Q: What does MACE-MPA-0 (machine-learned potential) give for Mn2CoPdGe2 (P-6m2, no. 187)?
A: The volume is 13.8 Å³/atom.

Q: What does GGA-PBEsol give for Li2NbBiO6 (R3, no. 146) (-1% biaxial strain in the (0001) plane)?
A: The strain normal to the (0001) plane is 0.399 %.